1. AuF6Si (P-1): r2SCAN meta-GGA calculated dE_g/d ln V -0.07 eV, calculated direct band gap deformation potential ∂Eg,dir/∂ln V -0.12 eV, d ln M/d ln V 0.00